Simulation summary

1. RbK3Pd2C4 (P3m1): a learned potential, Reuss's bound at 300 K, on a structure that the potential relaxed and DFT didn't K$_{R}$ (300 K, MLIP) 26.5 GPa
2. Au$_{3}$Bi$_{2}$Rb$_{3}$ (R$\bar{3}$m): HSE06 hybrid DFT calculated band-gap energy 1.4 eV
3. AlBaF$_{6}$Na (P4$_{2}$/mmc): HSE06 hybrid DFT calculated minimum direct band gap 9.60 eV
4. Cl$_{4}$I$_{2}$Rb$_{2}$Re (I4/m): r2SCAN+rVV10 mean atomic volume 32 Å3/atom
5. KCrBr3 (Cc): r2SCAN+U+rVV10 mean atomic volume 29 Å3/atom
6. Ti2N2ICl (P21/m): r2SCAN meta-GGA mean atomic volume 20 Å3/atom
7. Cs$_{3}$FeS$_{3}$ (R3m): r2SCAN meta-GGA largest site-resolved magnetic moment 3.52 μB, magnetization 0.00 T, energy by which FM order is favored over the best competing order -11 meV per magnetic atom
8. Au$_{5}$Gd$_{3}$Mg$_{2}$ (R$\bar{3}$m): r2SCAN+rVV10 calculated band-gap energy 0.0 eV
9. Na$_{2}$Se$_{9}$Ta$_{3}$ (Imm2): r2SCAN meta-GGA mean atomic volume 26 Å3/atom
10. AsLiMg (F$\bar{4}$3m): r2SCAN+rVV10 calculated band-gap energy 1.7 eV
11. TlAg5S4 (Cmc21): GGA-PBE ρ$_{calc}$ 6.63 g/cm3, signed distance to the hull of all other phases (positive above) 104 meV/atom, cohesive energy per atom 2.71 eV/atom, D(E$_{F}$) 0.46 per eV per atom
12. O$_{2}$RbSb (C2/c): HSE06 hybrid DFT calculated minimum direct band gap 3.14 eV
13. CuO$_{3}$P (R32): GGA-PBE formation energy -1.5 eV/atom
14. ScZrCuZn (P4/nmm): GGA-PBEsol magnetization M 0.1 μ_B/atom
15. Ba$_{2}$O$_{6}$TaTl (Fm$\bar{3}$m): HSE06 hybrid DFT calculated band-gap energy 4.0 eV
16. Ge$_{2}$Pt$_{2}$Y (Fmmm), no spin: r2SCAN meta-GGA formation energy -0.9 eV/atom
17. AlCu$_{3}$Mn$_{2}$ (P6$_{3}$/mmc): r2SCAN meta-GGA mean atomic volume 13 Å3/atom
18. HKMnS (Cc): HSE06 hybrid DFT calculated minimum direct band gap 3.74 eV
19. FNSr$_{2}$ (Fd$\bar{3}$m): r2SCAN meta-GGA ρ$_{calc}$ 4.59 g/cm3, signed distance to the hull of all other phases (positive above) -55 meV/atom, cohesive energy per atom 4.38 eV/atom
20. ordered RbI$_{0.8}$Br$_{0.2}$ (P$\bar{6}$m2): r2SCAN+rVV10 mean atomic volume 47 Å3/atom
21. tetragonal Sm₂Mg₃Cd (P4/mmm): r2SCAN meta-GGA mean atomic volume 26 Å3/atom
22. Cr$_{2}$Mn$_{3}$O$_{8}$ (P1): r2SCAN meta-GGA calculated band-gap energy 0.2 eV
23. Li2Fe5S8 (P1): r2SCAN meta-GGA ρ$_{calc}$ 2.97 g/cm3, signed distance to the hull of all other phases (positive above) 17 meV/atom, cohesive energy per atom 4.07 eV/atom
24. Cu$_{2}$Os$_{2}$Ti$_{3}$ (I4/mmm): GGA-PBE formation energy -0.5 eV/atom